Simulation summary

tetragonal GeO<sub>2</sub> (1 0 0) surface, 4.4 Å film; DFT (LDA) (remark: doubtful: it includes the strain energy of another functional's geometry); γ<sub>surf</sub> 1.4 J/m^2
HfSnO<sub>4</sub> [No. 30]; HSEsol; calculated energy band gap 4.7 eV
LaMnSi<sub>2</sub> [No. 63]; DFT-PBE; formation energy per atom -0.6 eV atom⁻¹
CaF<sub>2</sub> (0 1 0) surface [No. 26], 8.3 Å film; DFT (r2SCAN); γ<sub>surf</sub> 0.8 J/m^2 [experiment: CaF2 (fluorite, Fm-3m): surface energy = 0.45 J/m² (controlled cleavage)]